| compound | case | theory | remark | E_HOMO (slab, before reaction, vs. vacuum) [eV] | slab conduction band minimum (CBM) including surface states, relative to vacuum, before reaction [eV] | change in outward dipole moment per cell from the initial surface to the transition state [e Å] |
|---|---|---|---|---|---|---|
| a-SiO2 (1.4 free OH nm⁻²) | etch step (*O)3SiF + HF(g) → (*O)2SiF2 + *OH (HF breaking the Si-O back bond), at the silicon atom that originally has one 1.58 Å Si-F bond and 1.62, 1.64 and 1.66 Å Si-O bonds, losing the 1.66 Å bond, 1.45 nm² per cell | r2SCAN+rVV10 | one patch of a glass that a learned potential made; one site of one small amorphous model; the surface is metastable, as it has a lower form | -8.06 | -2.29 | 0.00 |